First-principles data

When As6 Co3 Fe2 Na1 Ti3 W2 [P3m1] is calculated with r2SCAN, the ρ is 7.84 g/cm^3, the energy above the lowest-energy combination of other phases is 63 meV per atom and the atomisation energy per atom is 4.72 eV atom⁻¹. When the (11-20) surface of Ba2BiNbO6 [R-3] is calculated with r2SCAN, the E_surf is 0.5 J/m2.